Computed values

Au3PtCa2 (R-3m) was studied in DFT-r2SCAN, where its mean atomic volume equals 20.4 Å3/atom.

InVF3 (Pm-3m) was studied in PBE0, where its mean atomic volume equals 14.9 Å3/atom.